DFT results

CoMn8NiPt6 (space group #132); DFT-r2SCAN; mean atomic volume 14.2 Å³ per atom